First-principles data

formula & space group & case & method & volume [Å³ per atom] \\
\hline
CaCdZn2S4 & Amm2 & -0.75% uniaxial strain along [100] & PET-MAD-S 1.6 (machine-learned potential) & 23 \\
ordered In2S0.5Se0.5 & C2/m & - & LDA & 25 \\